Calculated properties

Q: What does r2SCAN + spin-orbit coupling give for monoclinic PbIn2I2Cl2 in No. 12?
A: The valence spin splitting is 0.00 meV, the valence spin splitting coefficient α is 0.00 eV Å, the conduction spin splitting is 0.00 meV and the conduction spin splitting coefficient α is 0.00 eV Å.

Q: What does r2SCAN + spin-orbit coupling give for In5AlCl8 in F-43m?
A: The valence spin splitting is 10 meV, the conduction split off energy is 0.053 eV and the conduction spin splitting is 0.00 meV.

Task: estimate the r2SCAN + spin-orbit coupling result for chloraluminite (AlCl3·6H2O).
Answer: valence spin splitting 0.00 meV, valence spin splitting coefficient α 0.00 eV Å, conduction spin splitting 0.00 meV and conduction spin splitting coefficient α 0.00 eV Å

Q: What does r2SCAN + spin-orbit coupling give for monoclinic C8H18N4O6 in No. 14?
A: The valence spin splitting is 0.00 meV, the valence spin splitting coefficient α is 0.00 eV Å, the conduction spin splitting is 0.00 meV and the conduction spin splitting coefficient α is 0.00 eV Å.

Task: estimate the r2SCAN + spin-orbit coupling result for Rb2Ca2Si3O9 in Pc.
Answer: valence spin splitting 2 meV and conduction spin splitting 0.00 meV

Task: estimate the r2SCAN + spin-orbit coupling result for orthorhombic Ba2MgS3 in No. 62.
Answer: valence spin splitting 0.00 meV, valence spin splitting coefficient α 0.00 eV Å, conduction spin splitting 0.00 meV and conduction spin splitting coefficient α 0.00 eV Å

Task: estimate the r2SCAN + spin-orbit coupling result for NaTl2InCl6 in I4/m.
Answer: valence spin splitting 0.00 meV, valence spin splitting coefficient α 0.00 eV Å, conduction spin splitting 0.00 meV and conduction spin splitting coefficient α 0.00 eV Å

Task: estimate the r2SCAN + spin-orbit coupling result for rhombohedral K2PdTe3O12 in No. 166.
Answer: valence spin splitting 0.00 meV, valence spin splitting coefficient α 0.00 eV Å, conduction spin splitting 0.00 meV and conduction spin splitting coefficient α 0.00 eV Å